Calculated properties

Ga₄Al₂N₃P₃ [P3m1] / PBE+D4 / calculated HOMO-LUMO energy gap ΔEHL: 0.000 eV
cubic indium phosphide(110) slab [F4̄3m], 16.6 Å slab / PBEsol / calculated band gap: 0.95 eV [experimental value: bulk InP (F-43m): band gap = 1.34 eV (298 K)]
Al3AsP2 [Cmc21] / HSEsol (remark: doubtful: it includes the strain energy of another functional's geometry) / mixing energy relative to AlP and AlAs in the P63mc structure: 1.932 meV per atom
Ti₂NbCN₂(101̄0) slab [P3̄m1], 10.6 Å slab / PBEsol (remark: doubtful: it includes the strain energy of another functional's geometry) / surface energy σ: 2.88 J m-2
B₄P₂AsBi [Pmm2] / r²SCAN / unit-cell edge length a: 3.395 Å / lattice constant b: 6.808 Å / c: 4.854 Å / calculated density: 5.759 g/cc / nearest-neighbor distance averaged over all atoms: 2.043 Å / avg. distance from Bi to its 4 NNs: 2.283 Å
YInO3 [R32], neutral In vacancy, 30-atom cell, from the pure elements / WC (remark: doubtful: it includes the strain energy of another functional's geometry) / defect formation enthalpy ΔHf: 8.58 eV
rocksalt sodium bromide [Fm3̄m] / optB88-vdW / calculated widest band gap in the vicinity of the Fermi level: 4.341 eV / calculated HOMO-LUMO energy gap ΔEHL: 4.341 eV [experimental value: band gap = 7.5 eV (NaCl structure, approximate value)]
sillimanite (Al₂SiO₅), neutral vacant Al site (Va_Al) (4-fold site), 32-site supercell / AM05 / total spin moment per cell: 3 μB / largest local spin magnetic moment μ_spin: 0.766 μB
In₂GaAlAs₄ (indium gallium aluminum arsenide) [P4̄2m] / LDA / calculated HOMO-LUMO energy gap ΔEHL: 0.000 eV
InSbSTe2 [R3m], Br substituting for Te (next to 3 Sb), 1 in 14 / LDA (remark: doubtful: it includes the strain energy of another functional's geometry) / substitution energy: -0.63 eV
InGaAsBi [Pmm2], subjected to +2.4% equibiaxial strain parallel to (100), a {100} plane of the underlying tetragonal lattice / PBE / unit-cell edge length a: 4.308 Å / lattice constant b: 4.581 Å / c: 6.536 Å
Pb₅Se₄Te [C2/m], neutral vacant Se site (Va_Se) (site 1 of 2), 30-atom supercell, referenced to the pure elements / AM05 / defect formation enthalpy ΔHf: 2.19 eV
FeNiB₂ (iron nickel boride) [Pmn2₁], (010) surface plane, 15.3 Å slab / PBEsol (remark: doubtful) / surface energy σ: 2.82 J m-2
SnGeSb₄Te₈ [C2/m], nanosheet, 1-layer / HSE06@PBE / electron affinity: 3.98 eV
sudburyite (palladium antimonide), (112̄0) surface plane, 8.2 Å slab / revPBE (remark: doubtful) / density of electronic states g(E) within roughly 0.2 eV on either side of the Fermi level: 0.440 states/eV per atom
Ni-Cu compound NiCu₂ [Fm3̄m] / PBEsol (remark: doubtful: it includes the strain energy of another functional's geometry) / ΔHf: 0.50 eV per atom
L12 Fe₃Pt(111) slab [Pm3̄m], 8.6 Å slab / PBE / net magnetization: 2.20 μ_B/atom
ThReB₄ (thorium rhenium boride) [Cmmm], (010) surface plane, 9.5 Å slab / r²SCAN / nearest-neighbor distance averaged over all atoms: 2.026 Å / height difference between the highest and lowest nuclei in the film: 8.567 Å / minimum distance between any two atoms: 1.753 Å
B1 magnesium oxide, neutral vacant Mg site (Va_Mg), 54-site supercell / LAK / total spin moment per cell: 2 μB / largest local spin magnetic moment μ_spin: 0.192 μB
AlPO₄ (aluminum phosphate) [P2₁] / PBEsol (remark: doubtful: it includes the strain energy of another functional's geometry) / ΔHf: -2.72 eV per atom [experimental value: AlPO4 (phase not stated): formation enthalpy = -1733.8 kJ/mol, or -2.9949 eV/atom (single crystal, 298 K)]
In2Ga2P3As [R3m], (11-20) surface, 4.1 Å film / HSE06 / ionization potential (IP): 5.88 eV
sodalite-type Ca₄Al₆O₁₂S [I4̄3m], neutral vacant Al site (Va_Al), 46-site supercell / PBE / total spin moment per cell: 3 μB / largest local spin magnetic moment μ_spin: 0.461 μB
Bi3SbTe6, neutral Te vacancy (site 1 of 6) in a sheet, 20-atom cell / PBEsol / thickness between the outermost atoms: 7.422 Å / average displacement of first-nearest-neighbor atoms away from the defect site: -0.084 Å / maximum host-atom displacement Δr_max: 0.251 Å
CoNiO₃ (cobalt nickel oxide) [R3c] / PBEsol (remark: doubtful: it includes the strain energy of another functional's geometry) / mixing energy relative to Ni₂O₃ and Co₂O₃ in the R3̄c structure: -0.243 meV per atom
VTaO₄ (vanadium tantalum oxide) [F222] / vdW-DF-cx / net magnetization: 0.32 μ_B/atom
RuIrPtNiAl₄ [Pmmm], Zn-for-Pt substitution (Zn_Pt), 1 of 4 replaced / MACE-MPA-0 (machine-learned potential) / substitution energy: 1.94 eV
SiC (silicon carbide) [R3̄m], (112̄0) surface plane, 13.9 Å slab / PBE / nearest-neighbor distance averaged over all atoms: 1.720 Å / height difference between the highest and lowest nuclei in the film: 12.57 Å / minimum distance between any two atoms: 1.357 Å
MoP (molybdenum phosphide) [P6̄m2], (112̄0) surface plane, 8.0 Å slab / PW91 / density of electronic states g(E) within roughly 0.2 eV on either side of the Fermi level: 0.931 states/eV per atom
InAlPAs [P3m1], (11-20) surface, 6.1 Å film / PBEsol / calculated Eg (direct): 1.199 eV
GeSiO₄ [Cmmm], N-for-O substitution (N_O) (next to 1 Ge and 2 Si), doped with 25% nitrogen and biaxially strained by +1% in the (001) plane (tetragonal {001}) / PBE / calculated widest band gap in the vicinity of the Fermi level: 1.207 eV / calculated HOMO-LUMO energy gap ΔEHL: 0.184 eV
ZrTiSe4 [P2/m] / PET-MAD-S 1.6 (machine-learned potential) (remark: doubtful: it includes the strain energy of another functional's geometry) / ΔHf: -1.39 eV per atom
SrCaAl₄Si₄ (strontium calcium aluminum silicide) [P2/m] / PBE / unit-cell edge length a: 7.226 Å / lattice constant b: 4.198 Å / c: 7.282 Å / angle between the a and c axes of the conventional cell: 90.01 deg